formula & method & remark & bond dissociation energy at 0 K [eV] \\
\hline
the gas-phase dissociation MoF5(SMe) → MoF4(SMe) + F & B2GP-PLYP-D3(BJ)//ωB97X-D3(BJ) & not checked against measurements & 3.22 \\
WO + F channel of gas-phase WOF dissociation & ωB97M-V//ωB97X-D3(BJ) & not checked against measurements; a ground state's spin is unsure & 5.77 \\
reaction Ni(OH)$_2$(g) → Ni(OH)(g) + OH(g) & ωB97M-V//ωB97X-D3(BJ) & not checked against measurements & 4.03 \\
gas-phase dissociation CoCp(CO)(N2) → Co(CO)(N2) + Cp & ωB97M-V//ωB97X-D3(BJ) & not checked against measurements; a ground state's spin is unsure & 2.94 \\